First-principles data

bare Cu(111), reaction C4H9S* + H2 → Et2S + H* at a full inhibitor layer of diethyl sulfide (bound by Et2S → C4H9S* + ½ H2; 2.7 per nm²), 1.48 nm² cell, gas at 10 Pa by transition-state theory on r2SCAN+rVV10 (remark: this method missed its lab check on layers' densities and losses; other bonds change too) => log10 of the net rate per site in s⁻¹, ignoring competing reactions (150 °C) -1.9, log10 of the net rate per site in s⁻¹, ignoring competing reactions (250 °C) -0.9, log10 of the net rate per site in s⁻¹, ignoring competing reactions (350 °C) -0.3, log10 of the net rate per site in s⁻¹, ignoring competing reactions (450 °C) 0.2
amorphous Si3N4 with 4.3 NH2 and 4.3 NH per nm², reaction N-H* + Ru(EtCp)2 → N-Ru(EtCp)* + EtCpH (Ru(EtCp)2 = bis(ethylcyclopentadienyl)ruthenium) at a full inhibitor layer of octylphosphonic acid (bound by OctPO3H2 + NH2* → PC8H18O3* + NH3; 4.3 per nm²), less one molecule per cell,, 1.16 nm² cell, gas at 10 Pa by transition-state theory on rev-vdW-DF2//r2SCAN+rVV10 (remark: not checked against measurements; from a constrained structure, not a true saddle; its edge-sharing tetrahedra may be unusually reactive; one patch of a glass that a learned potential made; the final products' energy is unknown; the reference layer relaxed to a lower form; the slab has a lower form; with estimated vibrations) => log10 of the net rate per site in s⁻¹, ignoring competing reactions (150 °C) -78.1, log10 of the net rate per site in s⁻¹, ignoring competing reactions (250 °C) -63.4, log10 of the net rate per site in s⁻¹, ignoring competing reactions (350 °C) -53.4
bare W(110), reaction HfCl4 → HfCl3* + Cl* at a full inhibitor layer of (dimethylamino)trimethylsilane (bound by SiMe3(NMe2) → SiC5H14N* + ½ H2; 2.0 per nm²), 1.48 nm² cell, gas at 10 Pa by transition-state theory on r2SCAN+rVV10 (remark: not checked against measurements; from a constrained structure, not a true saddle; the inhibitors move aside, over an unknown barrier; the product can fall back, so it assumes a further step that takes 1 s; the rate leaves out the wait in a deeper state, so may be far too fast; the top may be a constrained point on the way into the layer; with estimated vibrations) => log10 of the net rate per site in s⁻¹, ignoring competing reactions (250 °C) -0.3
amorphous HfO$_2$ with 6.7 OH per 100 Å² of surface, reaction O-[C6H15Si]* + Hf(NMe2)4 → O-Hf(NMe2)3* + [C6H15Si]NMe2 (Hf(NMe2)4 = tetrakis(dimethylamido)hafnium) at a full inhibitor layer of butyl(dimethylamino)dimethylsilane (bound by SiMe2(nBu)(NMe2) + H* → SiC6H15* + C2H7N; 2.5 per nm²), 1.19 nm² periodic slab, gas held at 10 Pa by transition-state theory on rev-vdW-DF2//r2SCAN+rVV10 (remark: not checked against measurements; from a constrained structure, not a true saddle; one patch of a glass that a learned potential made; the final products' energy is unknown; with estimated vibrations) => log10 of the net rate per site in s⁻¹, ignoring competing reactions (150 °C) -54.0, log10 of the net rate per site in s⁻¹, ignoring competing reactions (250 °C) -45.2, log10 of the net rate per site in s⁻¹, ignoring competing reactions (350 °C) -39.2
clean ruthenium (0001) surface, reaction Ru(tmm)(CO)3 → Ru(tmm)(CO)2* + CO* (Ru(tmm)(CO)3 = tricarbonyl(trimethylenemethane)ruthenium) at a full inhibitor layer of pinacolborane (bound by HBpin → BC6H12O2* + ½ H2; 2.5 per nm²), less one molecule per cell,, 1.57 nm² periodic slab, gas held at 10 Pa by transition-state theory on rev-vdW-DF2//r2SCAN+rVV10 (remark: not checked against measurements; from a constrained structure, not a true saddle; the product can fall back, so it assumes a further step that takes 1 s; with estimated vibrations) => log10 of the net rate per site in s⁻¹, ignoring competing reactions (150 °C) 2.3, log10 of the net rate per site in s⁻¹, ignoring competing reactions (250 °C) 1.9, log10 of the net rate per site in s⁻¹, ignoring competing reactions (350 °C) 1.6
hydroxylated h-La$_2$O$_3$(0001) with 10.0 OH nm⁻², reaction [C4H9S]* + Hf(NMe2)4 → NMe2* + [C4H9S]Hf(NMe2)3 (Hf(NMe2)4 = tetrakis(dimethylamido)hafnium) at a full inhibitor layer of butanethiol (bound by BuSH + OH* → C4H9S* + H2O; 5.8 per nm²), less one molecule per cell,, 1.20 nm² periodic slab, gas held at 10 Pa by transition-state theory on optB88-vdW//r2SCAN+rVV10 (remark: not checked against measurements; from a constrained structure, not a true saddle; other bonds change too; the final products' energy is unknown; the slab has a lower form; the surface has many forms, and lower ones may exist; with estimated vibrations) => log10 of the net rate per site in s⁻¹, ignoring competing reactions (150 °C) -48.9, log10 of the net rate per site in s⁻¹, ignoring competing reactions (250 °C) -41.1, log10 of the net rate per site in s⁻¹, ignoring competing reactions (350 °C) -35.8
bare TiN(100), reaction [C8H17O3P]H* + MoO2Cl2 → [C8H17O3P]MoOCl2(OH)* at a full inhibitor layer of octylphosphonic acid (bound by OctPO3H2 → PC8H18O3* + ½ H2; 5.0 per nm²), less one molecule per cell,, 1.78 nm² cell, gas at 10 Pa by transition-state theory on rev-vdW-DF2//r2SCAN+rVV10 (remark: not checked against measurements; a higher saddle may lie on the way; from a constrained structure, not a true saddle; its electronic state is in doubt; the product can fall back, so it assumes a further step that takes 1 s; the top may be a constrained point on the way into the layer; with estimated vibrations) => log10 of the net rate per site in s⁻¹, ignoring competing reactions (250 °C) -4.4, log10 of the net rate per site in s⁻¹, ignoring competing reactions (400 °C) -6.4, log10 of the net rate per site in s⁻¹, ignoring competing reactions (550 °C) -7.8
amorphous Al$_2$O$_3$ with 7.2 OH per 100 Å² of surface, reaction Mo(CO)6 → Mo(CO)5* + CO at a full inhibitor layer of octylphosphonic acid (bound by OctPO3H2 → OctPO3H2*; 4.5 per nm²), less one molecule per cell,, 1.11 nm² periodic slab, gas held at 10 Pa by transition-state theory on r2SCAN+rVV10 (remark: not checked against measurements; a higher saddle may lie on the way; an unconfirmed saddle; one patch of a glass that a learned potential made; the reference layer relaxed to a lower form; the separated products may be too high; the slab has a lower form; with estimated vibrations) => log10 of the net rate per site in s⁻¹, ignoring competing reactions (150 °C) -22.6, log10 of the net rate per site in s⁻¹, ignoring competing reactions (250 °C) -18.4, log10 of the net rate per site in s⁻¹, ignoring competing reactions (350 °C) -15.4
hydroxylated monoclinic ZrO2(-111), with 4.5 bridging OH per nm², carrying the product of O-H* + Ru(cymene)(chd) → O-Ru(cymene)(chd·H)*, reaction Ru(cymene)(chd·H)* + H2 → RuH(cymene)* + chd·H2, 1.33 nm² cell, gas at 10 Pa by transition-state theory on rev-vdW-DF2//r2SCAN+rVV10 (remark: not checked against measurements; a lower path may exist) => log10 of the net rate per site in s⁻¹, ignoring competing reactions (150 °C) -10.4, log10 of the net rate per site in s⁻¹, ignoring competing reactions (250 °C) -6.9, log10 of the net rate per site in s⁻¹, ignoring competing reactions (350 °C) -4.6, log10 of the net rate per site in s⁻¹, ignoring competing reactions (450 °C) -2.9
amorphous SiO$_2$ with 4.1 OH per 100 Å² of surface, reaction O-H* + Ru(EtCp)2 → O-Ru(EtCp)* + EtCpH (Ru(EtCp)2 = bis(ethylcyclopentadienyl)ruthenium) at a full inhibitor layer of trimethoxy(propyl)silane (bound by Si(nPr)(OMe)3 + H* → SiC5H13O2* + CH4O; 2.8 per nm²), less one molecule per cell,, 1.45 nm² periodic slab, gas held at 10 Pa by transition-state theory on r2SCAN+rVV10 (remark: not checked against measurements; one patch of a glass that a learned potential made; the slab has a lower form; with estimated vibrations) => log10 of the net rate per site in s⁻¹, ignoring competing reactions (150 °C) -22.5
wurtzite CoO(0001) with 5.7 bridging OH per nm² (a model of cobalt's native oxide), reaction C3H9OSi* + H2 → C3H10OSi + H* at a full inhibitor layer of (dimethylamino)trimethylsilane (bound by SiMe3(NMe2) + H* → SiC3H9* + C2H7N; 2.8 per nm²), 1.40 nm² cell, gas at 10 Pa by transition-state theory on optB88-vdW//r2SCAN+rVV10 (remark: r2SCAN+rVV10 missed its lab check on layers' densities and losses; this method nearly closes the oxide's gap) => log10 of the net rate per site in s⁻¹, ignoring competing reactions (150 °C) -10.5, log10 of the net rate per site in s⁻¹, ignoring competing reactions (250 °C) -6.9, log10 of the net rate per site in s⁻¹, ignoring competing reactions (350 °C) -4.4, log10 of the net rate per site in s⁻¹, ignoring competing reactions (450 °C) -2.7
clean molybdenum (110) surface, reaction C11H19O2* + H2 → Hthd + H* at a full inhibitor layer of 2,2,6,6-tetramethyl-3,5-heptanedione (enol) (bound by Hthd → C11H19O2* + ½ H2; 1.3 per nm²), 1.54 nm² periodic slab, gas held at 10 Pa by transition-state theory on r2SCAN+rVV10 (remark: this method missed its lab check on layers' densities and losses; a bond of the adsorbed molecule is much longer than in the gas; a higher saddle may lie on the way) => log10 of the net rate per site in s⁻¹, ignoring competing reactions (150 °C) -28.0, log10 of the net rate per site in s⁻¹, ignoring competing reactions (250 °C) -20.7, log10 of the net rate per site in s⁻¹, ignoring competing reactions (350 °C) -15.9, log10 of the net rate per site in s⁻¹, ignoring competing reactions (450 °C) -12.4